DFT results

Q: What does HSE06 give for Ga4 Hf1 Pt2 Zr1 (Amm2) (at 16 gigapascals)?
A: The N(E) within ~0.2 eV of EF is 0.241 states/eV per atom.

Task: estimate the PBEsol+SOC result for Pt1 Ru1 Sc2 (P4/mmm).
Answer: N(E) within ~0.2 eV of EF 0.253 states/eV per atom

Q: What does vdW-DF2 give for Se6 Si2 Ti1 (P-31m)?
A: The N(E) within ~0.2 eV of EF is 0.468 states/eV per atom, the G_VRH is 28.64 GPa, the aggregate Young's modulus Y (VRH) is 74.20 GPa, the c11 is 99.22 GPa, the c12 is 36.31 GPa and the c13 is 44.94 GPa.

Task: estimate the rMS-RPBEl result for niobium monotelluride (P6_3/mmc).
Answer: N(E) within ~0.2 eV of EF 0.725 states/eV per atom and average Fermi velocity 4.653 10⁵ m/s

Task: estimate the LAK result for Hf4 Mo1 (R-3m).
Answer: N(E) within ~0.2 eV of EF 0.839 states/eV per atom

Q: What does r²SCAN+rVV10 give for tungsten digermanide (I4/mmm) ((001)-plane biaxial strain: +1%)?
A: The N(E) within ~0.2 eV of EF is 0.182 states/eV per atom, the average Fermi velocity is 4.552 10⁵ m/s, the E(ε) − E(0) is 4.003 meV atom⁻¹ and the ⟨σ∥⟩ (tension positive) is 4.279 GPa.

Q: What does HSE06 give for C3 Nb3 Zr1 (R3m)?
A: The N(E) within ~0.2 eV of EF is 0.425 states/eV per atom.

Q: What does PBEsol give for F6 Hg1 Na3 (R3) (at 12 gigapascals) (remark: doubtful: the average over energy may be far from the value at the Fermi level itself, and can even change the other way)?
A: The N(E) within ~0.2 eV of EF is 0.943 states/eV per atom.